Crystal; Symmetry; System; Method; Remark; Result
the gas-phase ion-pair formation e⁻ + Mo(O)HCl → MoHCl⁺ (rearranged) + O⁻ + e⁻; -; -; CCSD(T)//ωB97X-D3(BJ); "not checked against measurements; some of this molecule's thresholds have a large triples correction"; thermochemical threshold at 0 K 13.51 eV
hydroxylated α-Al2O3(0001), with 15.3 bridging OH per nm²; -; reaction O-H* + GaEt3 → O-GaEt2* + C2H6 (first ligand exchange), 1.37 nm² cell; ωB97M-V//r²SCAN+rVV10; not checked against measurements; "adsorption energy of the reactant before it reacts (negative values mean binding) -1.32 eV; E(separated products) − E(separated reactants) -1.61 eV; energy of the separated products relative to the separated reactants, at the best site found -1.70 eV; reaction energy from separated reactants to adsorbed products, before desorption -1.96 eV; product desorption energy 0.36 eV"
clean W(110); -; "tetrakis(dimethylamido)hafnium adsorbed on a full inhibitor layer of 1,3-dimethylimidazol-2-ylidene (bound by IMe → C5H7N2* + ½ H2; 3.4 per nm²), 1.48 nm² periodic slab model"; transition-state theory on optB88-vdW//r²SCAN+rVV10; "not checked against measurements; with estimated vibrations"; "Arrhenius activation energy for molecular desorption (250 °C) 0.77 eV; log10 of the rate constant for non-dissociative desorption in s⁻¹ at 150 °C 9.9; log10 of the rate constant for non-dissociative desorption in s⁻¹ at 250 °C 11.7; log10 of the rate constant for non-dissociative desorption in s⁻¹ at 350 °C 12.9"
monoclinic hafnia; P21/c; Ti replacing Hf (TiHf), net magnetization 1 μB (q = -1), 2 μB (q = -2); DD-r²SCAN; -; "(1-/2-) defect level above the top of the valence band 5.67 eV; (1-/2-) defect level below the bottom of the conduction band 0.91 eV"
clean NiSi(010) (Pnma setting, b the shortest axis); -; "F atom (bonded to Si of the surface; one of 3 alike) of reacted NF3 (split into N (on Ni and Si) and 3 × F (on Si)), areal coverage of 0.89 per square nanometer"; r²SCAN ΔSCF on r²SCAN+rVV10 geometries; "its lab check passed, but had no case like this; the thin slab distorts; the surface is metastable, as it has a lower form; other products may be lower"; F 1s BE (vs. E_F, one-point calibration to experiment) 684.99 eV
amorphous InGaZnO4 with a low mass density of 5.53 g cm⁻³; -; "Ga atom (bonded to 5 O; 3.69 Å from the defect) at interstitial H (charge -1; as a hydroxyl; nearest metals Zn at 2.3 Å, Zn at 2.4 Å, Ga at 3.0 Å, In at 3.0 Å and Zn at 3.0 Å)"; r²SCAN; "not checked against measurements; a learned potential made the glass; metals trap two of the electrons, and in HSE06 such forms are almost never as stable as charge +1; includes a lasting rearrangement of the glass; without the cell's charged background, about 0.2 eV higher per unit of positive charge; with the core hole its sign may differ"; "initial-state ΔBE(Ga 1s) vs. the Ga mean in the defect-free film -0.30 eV; initial-state Ga 1s core-level binding energy shift relative to the same atom in the defect-free structure 0.05 eV"
amorphous InGaZnO_x (In/Ga/Zn molar ratio 1/4/1); -; "O atom (bonded to 4 Ga; to 3 Ga without the defect; 3.33 Å from the defect) at interstitial H (charge -1; as a hydroxyl; nearest metals Ga at 2.4 Å, Ga at 2.4 Å, Ga at 2.4 Å, Ga at 2.5 Å and Ga at 2.8 Å)"; HSE06 on r²SCAN geometries; "such values missed their lab check; a learned potential made the glass; it may ionize in a larger cell; metals trap two of the electrons, and in HSE06 such forms are almost never as stable as charge +1"; nuclear quadrupole coupling constant C_Q of ¹⁷O 4.11 MHz
otherwise clean Si0.5Ge0.5(001)-2×1, strained to the lattice of Si (−2.0%); -; "reaction CH2* → CH* + H* (decomposition of an adsorbed fragment; the group's H moves to a surface Si atom that is two bonds from its site) bridging the two atoms of one dimer (Si and Si), 2.36 nm² cell"; transition-state theory on r²SCAN+rVV10; "this method missed its lab check on barriers; one random arrangement of the alloy"; "log₁₀ of the first-order rate constant for barrier crossing at 400 °C, in s⁻¹ -3.0; log₁₀ of the first-order rate constant for barrier crossing at 600 °C, in s⁻¹ 0.8; log₁₀ of the first-order rate constant for barrier crossing at 800 °C, in s⁻¹ 3.1; log₁₀ of the first-order rate constant for barrier crossing at 1000 °C, in s⁻¹ 4.7"
Ga on Se's site in free-standing monolayer 2H-MoSe2; -; -; r²SCAN+rVV10; "a lower bound, as the guest's own compounds aren't counted; not checked against measurements"; "E_form (neutral, Mo-rich, solid Ga reservoir) 2.16 eV; E_form (neutral, Se-rich, solid Ga reservoir) 3.19 eV"
3C-silicon carbide; F-43m; Si monovacancy (VSi), N↑ − N↓ equivalent to 0 μB at q = 0 and 1 μB at q = -1, higher-lying local minimum at q = -1; r²SCAN; "the spin is unsure; may be a broken-symmetry spin state; such values missed their lab check"; emission linewidth at 0 K for hole capture by the -1 charge state 0.31 eV
amorphous In-Ga oxide (In:Ga = 1:5); -; "O atom (bonded to 1 In and 2 Ga; 3.93 Å from the defect) at an O vacancy holding one H (charge -1; as H on metal; the missing O was bonded to 1 In and 2 Ga; nearest metals Ga at 1.9 Å, In at 2.0 Å, Ga at 2.4 Å, Ga at 3.4 Å and Ga at 3.6 Å)"; r²SCAN; "not checked against measurements; a learned potential made the glass; metals trap two of the electrons, and in HSE06 such forms are almost never as stable as charge +1; without the cell's charged background, about 0.2 eV higher per unit of positive charge; with the core hole its sign may differ"; "initial-state ΔBE(O 1s) vs. the O mean in the defect-free film -0.10 eV; initial-state O 1s core-level binding energy shift relative to the same atom in the defect-free structure -0.01 eV"
COOH* on F-precovered Mo(110), 10.7 F nm⁻²; -; periodic surface cell of 1.12 square nanometres; RPBE//rev-vdW-DF2; "the same calculation in rev-vdW-DF2 missed its lab check on clean surfaces; the layer rearranges into a higher form than its reference, and a lower one may exist; the layer has a lower arrangement that the search missed"; "reaction energy to form it from the gases H2O, CH4 and H2 1.51 eV; coverage-induced change in adsorption energy from the clean surface (positive if weaker) -0.03 eV"
gaseous Y(tBu)Cl2; -; name: (tert-butyl)dichloroyttrium; binary-encounter-Bethe (BEB) theory on Hartree-Fock orbitals with an ωB97M-V threshold; "not checked against measurements; Hartree-Fock's electronic state may differ from DFT's"; "electron-impact total ionization cross section (TICS) at 10 eV 0.426 Å²; electron-impact total ionization cross section (TICS) at 12 eV 0.846 Å²; electron-impact total ionization cross section (TICS) at 15 eV 3.19 Å²; electron-impact total ionization cross section (TICS) at 20 eV 8.05 Å²; electron-impact total ionization cross section (TICS) at 30 eV 14.6 Å²; electron-impact total ionization cross section (TICS) at 50 eV 20.0 Å²"
H2O impurity (one molecule, intact or as two OH) in amorphous 1:1:4 In-Ga-Zn oxide; -; mean over sites beside voids, Fermi level at the conduction band minimum, against water vapour; HSE06 (relaxed in HSE06); "a learned potential made the glass; not checked against measurements, and a related check on crystals missed; without dispersion"; "formation energy (charge 0, as two hydroxyls) -0.99 eV; formation energy (charge 0, as a whole molecule) -0.31 eV"
gaseous ZrO; -; name: zirconium monoxide; PBE0-D3(BJ)//ωB97X-D3(BJ); a ground state's spin is unsure; electronic energy of the triplet state with respect to the singlet state -0.06 eV
gaseous C2HF; -; name: fluoroacetylene; binary-encounter-Bethe (BEB) theory on Hartree-Fock orbitals with an ωB97M-V threshold; not checked against measurements; "electron-impact total ionization cross section (TICS) at 12 eV 0.143 Å²; electron-impact total ionization cross section (TICS) at 15 eV 0.708 Å²; electron-impact total ionization cross section (TICS) at 20 eV 1.48 Å²; electron-impact total ionization cross section (TICS) at 30 eV 2.89 Å²; electron-impact total ionization cross section (TICS) at 50 eV 4.28 Å²; electron-impact total ionization cross section (TICS) at 70 eV 4.71 Å²"
an O vacancy with added S near the interface of amorphous HfO2 on amorphous InGaZnO4; -; 0.8 Å into the amorphous InGaZnO4 from interface 1; r²SCAN; "one site in one model; a metastable level in HSE06; the glass itself may hold the carrier; includes a wider rearrangement of the stack; the same calculation in HSE06 missed its lab check"; "(+3/+2) charge transition level above the VBM of amorphous InGaZnO4 0.78 eV; (+1/0) charge transition level above the VBM of amorphous InGaZnO4 0.87 eV"
sinoite (disilicon dinitride oxide); -; H interstitial (H_i), charge 0, spin 1/2, about Cs symmetry, nucleus: H with 2 O at 2.34 to 2.44 Å and 2 N at 2.55 Å, part of the defect and with the most spin; r²SCAN on HSE06 geometries; this charge is never the stable one; "¹H Fermi contact coupling 1412 MHz; T(¹H) (A∥ = A_iso + 2T) -1.06 MHz; integrated spin magnetization in the atom's Voronoi volume 0.837 electrons"
NH2- and NH-covered beta-phase Si3N4(0001) (6.0 and 6.0 per nm², respectively); -; Zn atom (bonded to 2 C, and to N of the surface) of intact adsorbed ZnMe2, areal coverage of 0.67 per square nanometer; r²SCAN+rVV10; -; "internuclear distance of the zinc-carbon bond 1.96 Å; Zn–N bond length to the surface 2.20 Å; height relative to the topmost heavy atom of the surface before adsorption 1.9 Å"
Ta segregated to the (21-31) twin boundary of hcp Ru; -; most compressed Ru substitutional site, solute coverage 1/0.93 nm⁻²; r²SCAN; this method missed its lab check; ΔE_seg (bulk Ru substitutional reference, negative = exothermic segregation) 0.18 eV
clean Cu(111); -; S atom (bonded to 2 O, and to Cu of the surface) of intact adsorbed SO2, areal coverage of 1.14 per square nanometer; RPBE ΔSCF on r²SCAN+rVV10 geometries; not checked against measurements; S 2p3/2 binding energy shift relative to S bonded to 2 O in gas-phase SO2, with the work function of the adsorbate-free surface added -5.83 eV
SSb3Zr5; P63/mcm; cell and coordinates from the r²SCAN meta-GGA; HSE06 + Boltzmann transport with a constant mean free path; "the same calculation in r2SCAN missed its lab check; a component's sign depends on the scattering that is assumed; so anisotropic that a polycrystal's value can lie far from the mean"; "ordinary R_H (B ∥ a, B → 0, 295 K) 2.84 ×10⁻¹⁰ m³/C; ordinary weak-field Hall coefficient at 295 K with the field along the c axis (negative for electron-like carriers) 19.6 ×10⁻¹⁰ m³/C; direction-averaged ordinary low-field Hall coefficient R_H at 295 K (negative for electrons) 8.41 ×10⁻¹⁰ m³/C"
the coincidence interface of Si-terminated CoSi2(111) with N-terminated wurtzite AlN(000-1); -; matched at 9:13 surface cells, rotated by 13.9°, AlN strained by 0.7% and 0.7%; r²SCAN; "this method missed its lab check; an idealized interface; depends a little on the partner's thickness"; work of adhesion per unit area 3.28 J/m²
2H-MoSe2 (P63/mmc) with N on 1.56% of the Se sites (5.0×10²⁰ cm⁻³); -; bulk layered crystal, periodic array of neutral dopants, at the undoped r2SCAN+rVV10 lattice, no spin-orbit coupling; r²SCAN on r²SCAN+rVV10 geometries; "not checked against measurements; its carriers are neither clearly free nor bound"; "energy shift of the bottom of the conduction band on doping, with the cores of the host atoms lined up 0.050 eV; conduction-band-edge spectral weight after doping 93 %; N contribution to the conduction band minimum 0.2 %; CBM exchange splitting ΔE_ex (minority − majority) 0.014 eV"